crystal & symmetry & method & ρ [g/cm³] & decomposition energy (negative if stable) [meV atom⁻¹] & cohesive energy [eV atom⁻¹] & total DOS at the Fermi energy [per eV per atom] \\
\hline
Tl$_{3}$La$_{5}$ & I4/mcm & PBE & 8.15 & -21 & 3.75 & 1.20 \\